{"formula": "monoclinic HfO2", "sg": "P21/c", "case": "Ti on Hf's site next to interstitial H, charge 0, spin 1/2, about C1 symmetry", "xc": "r²SCAN on HSE06 geometries", "N↑ − N↓ summed over all H atoms [electrons]": 0.01, "N↑ − N↓ summed over all Hf atoms [electrons]": 0.03, "N↑ − N↓ summed over all O atoms [electrons]": 0.08, "N↑ − N↓ summed over all Ti atoms [electrons]": 0.88}
{"formula": "sinoite (disilicon dinitride oxide)", "case": "P substitutional on Si neighboring interstitial H, +1 charge state, S = 1/2, symmetry close to C1", "xc": "HSE", "remark": "this charge is never the stable one", "N↑ − N↓ summed over all H atoms [electrons]": 0.86, "N↑ − N↓ summed over all N atoms [electrons]": 0.09, "N↑ − N↓ summed over all O atoms [electrons]": 0.05, "N↑ − N↓ summed over all P atoms [electrons]": 0.00, "N↑ − N↓ summed over all Si atoms [electrons]": 0.00}